Simulation summary

C$_{16}$H$_8$O$_{10}$Sc$_2$ in I4$_1$22; r²SCAN+rVV10; electric field gradient (EFG) V$_{zz}$ at scandium nuclei: -2.24 ×10²¹ V/m²; quadrupole asymmetry parameter for scandium: 0.75; absolute value of the nuclear quadrupole coupling constant of scandium: 11.9 MHz; Sc NQR frequency ν$_{NQR}$ (highest line): 2.40 MHz
C$_{15}$H$_{19}$NO$_4$ in P$\bar{1}$; r²SCAN+rVV10; electric field gradient (EFG) V$_{zz}$ at nitrogen nuclei: -7.05 ×10²¹ V/m²; quadrupole asymmetry parameter for nitrogen: 0.33; absolute value of the nuclear quadrupole coupling constant of nitrogen: 3.49 MHz; N NQR frequency ν$_{NQR}$ (highest line): 2.90 MHz
intermetallic La$_2$MgAg$_4$Sn$_3$ in P$\bar{4}$m2; r²SCAN; electric field gradient (EFG) V$_{zz}$ at lanthanum nuclei: 7.12 ×10²¹ V/m²; quadrupole asymmetry parameter for lanthanum: 0.77; absolute value of the nuclear quadrupole coupling constant of lanthanum: 35.5 MHz; La NQR frequency ν$_{NQR}$ (highest line): 7.12 MHz; electric field gradient (EFG) V$_{zz}$ at magnesium nuclei: -0.49 ×10²¹ V/m²; quadrupole asymmetry parameter for magnesium: 0.00
sodium calcium indium bromide NaCaInBr$_6$ in P$\bar{3}$1c; r²SCAN+rVV10; electric field gradient (EFG) V$_{zz}$ at bromine nuclei: 23.7 ×10²¹ V/m²; quadrupole asymmetry parameter for bromine: 0.61; absolute value of the nuclear quadrupole coupling constant of bromine: 177 MHz; Br NQR frequency ν$_{NQR}$ (highest line): 93.8 MHz
MgMnNi4 in F-43m; r²SCAN; electric field gradient (EFG) V$_{zz}$ at magnesium nuclei: 0.00 ×10²¹ V/m²; electric field gradient (EFG) V$_{zz}$ at manganese nuclei: 0.00 ×10²¹ V/m²; electric field gradient (EFG) V$_{zz}$ at nickel nuclei: -1.22 ×10²¹ V/m²; quadrupole asymmetry parameter for nickel: 0.00; absolute value of the nuclear quadrupole coupling constant of nickel: 4.79 MHz; Ni NQR frequency ν$_{NQR}$ (highest line): 2.40 MHz
TaNb3Mo in Cm; r²SCAN; electric field gradient (EFG) V$_{zz}$ at tantalum nuclei: 4.44 ×10²¹ V/m²; quadrupole asymmetry parameter for tantalum: 0.89; absolute value of the nuclear quadrupole coupling constant of tantalum: 340 MHz; Ta NQR frequency ν$_{NQR}$ (highest line): 66.7 MHz; electric field gradient (EFG) V$_{zz}$ at molybdenum nuclei: -1.05 ×10²¹ V/m²; quadrupole asymmetry parameter for molybdenum: 0.15
intermetallic La$_2$PtCuZn$_4$ in Amm2; r²SCAN; electric field gradient (EFG) V$_{zz}$ at copper nuclei: 6.98 ×10²¹ V/m²; quadrupole asymmetry parameter for copper: 0.03; absolute value of the nuclear quadrupole coupling constant of copper: 37.1 MHz; Cu NQR frequency ν$_{NQR}$ (highest line): 18.6 MHz
BeGeN2 in I-42d; r²SCAN; electric field gradient (EFG) V$_{zz}$ at beryllium nuclei: -0.039 ×10²¹ V/m²; quadrupole asymmetry parameter for beryllium: 0.00; absolute value of the nuclear quadrupole coupling constant of beryllium: 0.050 MHz; Be NQR frequency ν$_{NQR}$ (highest line): 0.025 MHz; electric field gradient (EFG) V$_{zz}$ at germanium nuclei: -0.25 ×10²¹ V/m²; quadrupole asymmetry parameter for germanium: 0.00
intermetallic Co$_4$NiRh$_2$Pt$_2$ in C2/m; r²SCAN; electric field gradient (EFG) V$_{zz}$ at nickel nuclei: 1.53 ×10²¹ V/m²; quadrupole asymmetry parameter for nickel: 0.36; absolute value of the nuclear quadrupole coupling constant of nickel: 6.00 MHz; Ni NQR frequency ν$_{NQR}$ (highest line): 3.06 MHz; electric field gradient (EFG) V$_{zz}$ at rhodium nuclei: -1.52 ×10²¹ V/m²; quadrupole asymmetry parameter for rhodium: 0.47
intermetallic ZrGa$_6$Al in Cmmm; r²SCAN; electric field gradient (EFG) V$_{zz}$ at zirconium nuclei: 2.64 ×10²¹ V/m²; quadrupole asymmetry parameter for zirconium: 0.07; absolute value of the nuclear quadrupole coupling constant of zirconium: 11.2 MHz; Zr NQR frequency ν$_{NQR}$ (highest line): 3.37 MHz; electric field gradient (EFG) V$_{zz}$ at aluminum nuclei: -2.40 ×10²¹ V/m²; quadrupole asymmetry parameter for aluminum: 0.19
BaRh3P2 in C2/m; r²SCAN; electric field gradient (EFG) V$_{zz}$ at barium nuclei: -11.4 ×10²¹ V/m²; quadrupole asymmetry parameter for barium: 0.32; absolute value of the nuclear quadrupole coupling constant of barium: 64.9 MHz; Ba NQR frequency ν$_{NQR}$ (highest line): 33.0 MHz
dittmarite-type KMnPO$_4$·H$_2$O; r²SCAN+U; electric field gradient (EFG) V$_{zz}$ at phosphorus nuclei: -2.67 ×10²¹ V/m²; quadrupole asymmetry parameter for phosphorus: 0.68